Computed values

AlN, substitutional vanadium on the Al site, charge state +1, total spin 1/2, point group approx. Cs / HSE (remark: sensitive to the k-mesh) / spin population summed over all Al atoms: 0.03 electrons / spin population summed over all N atoms: 0.00 electrons / spin population summed over all V atoms: 0.97 electrons
θ-Al₂O₃, N_O–Hᵢ complex, net charge -1, electron spin 1/2, host O site with 3 bonds to Al averaging 1.83 Å, symmetry close to Cs / PBEsol on HSE06 geometries (remark: this charge is never the stable one) / spin population summed over all Al atoms: 0.36 electrons / spin population summed over all H atoms: 0.21 electrons / spin population summed over all N atoms: 0.10 electrons / spin population summed over all O atoms: 0.33 electrons